Simulation summary

1. α-cristobalite SiO2(101) surface with 4.9 single silanol groups per nm², band of the Si-O stretch of OH bonded to Si (mixed with the bend of OH bonded to Si; motion of the slab's own bonds; the higher in wavenumber of 2 such; 3 modes per cell) at the reacting site after the step O-H* + HfCp2Me2 → O-Hf(C5H5)2Me* + CH4, simulation cell of 1.6 nm²: r2SCAN+rVV10 (remark: not checked against measurements; the product may have lower forms) absolute IR intensity A per cell (E-field perpendicular to the surface) 23 km/mol
2. amorphous InGaZnO4, O atom (neighbours Ga at 1.83 Å (which has 4 O), Zn at 2.01 Å (4 O), In at 2.11 Å (4 O); 2.61 Å from the defect) at an O vacancy holding one H (charge -1; as H on metal; the missing O was bonded to 1 In, 1 Ga and 1 Zn; nearest metals Ga at 1.7 Å, Zn at 1.7 Å, In at 2.4 Å, Ga at 2.6 Å and In at 2.9 Å): HSE06 on r2SCAN geometries (remark: such values missed their lab check; a learned potential made the glass; it may ionize in a larger cell; metals trap two of the electrons, and in HSE06 such forms are almost never as stable as charge +1) ¹⁷O quadrupole coupling constant (C_Q) 4.98 MHz, quadrupolar asymmetry parameter η_Q 0.35